Q: What does r²SCAN+rVV10 with HSE06 band edges give for P42/m PdS(101) on Fm-3m ZrO2(110)?
A: The VBO (film relative to the substrate) is 0.79 eV and the CBO (film relative to the substrate) is -3.32 eV.

Q: What does r²SCAN+rVV10 give for Im-3m Fe(110) on Fm-3m YH2(111)?
A: The work of interfacial separation is 2.31 J/m², the minimum atom–atom distance between film and substrate is 1.83 angstrom and the V_CPD is 2.04 eV.

Q: What does r²SCAN with HSE06 band edges give for the interface between Ta₃Lu and ZrO₂ (remark: a learned potential made the glass; doubtful)?
A: The p-SBH is 4.226 eV.

Q: What does r²SCAN give for the RhPb/N-terminated diamond(001) contact?
A: The interface energy is 3.98 J/m².

Q: What does r²SCAN give for the ZrZn/CdS(101̄0) contact?
A: The interface energy is -0.83 J/m².

Q: What does r²SCAN with HSE06 band edges give for the Pd/GaP(001) contact (remark: this method failed a lab check: a barrier's change between two contacts on one III–V crystal; this method failed a lab check: a barrier's change between two nitrides or other such compounds on Si or Ge)?
A: The n-SBH is 1.33 eV and the p-SBH is 0.91 eV.
In experiments on Pd on GaP, the Schottky barrier for electrons is 1.33 eV (single crystal, (100) face, 3.8e+17 carriers per cm³, 300 K, 20-45 A Pd interlayer under Au, chemically deposited, photoelectric threshold).

Q: What does r²SCAN+rVV10 give for cubic VH₂(110) deposited on orthorhombic Ag₂O₃(010)?
A: The minimum atom–atom distance between film and substrate is 0.98 angstrom and the interface dipole barrier is -2.34 eV.

Q: What does r²SCAN+rVV10 give for tetragonal ZnSnP₂(100) deposited on cubic InP(100), lattice match 2?
A: The d_min across the interface is 2.37 angstrom.

Q: What does r²SCAN+rVV10 give for tetragonal Ni₂B(101) deposited on hexagonal InGaO₃(101̄0)?
A: The minimum atom–atom distance between film and substrate is 1.45 angstrom and the interface dipole barrier is 0.42 eV.

Q: What does r²SCAN+rVV10 give for P63mc BeO(10-10) on P42/mnm RuO2(101) (remark: an idealized interface; this method failed its lab check)?
A: The inverse areal capacitance of the interface with ions held fixed is 0.3 m²/F and the excess equivalent oxide thickness Δteq at fixed ionic positions is 0.1 angstrom.

Q: What does r²SCAN+rVV10 give for WC-type ZrTe(112̄0) deposited on calcium ferrite-type SrIn₂O₄(100)?
A: The minimum atom–atom distance between film and substrate is 1.93 angstrom and the interface dipole barrier is -0.05 eV.

Task: estimate the r²SCAN result for Al(001)/GaAs(001) interface with As termination and Ge on the Ga site (2D concentration of 1.56×10¹⁴ atoms per cm²) (remark: the reference site may not be converged; an idealized interface; this method failed its lab check on Si and Ge).
Answer: energy to transfer the dopant from the GaAs interior to the interface -0.61 eV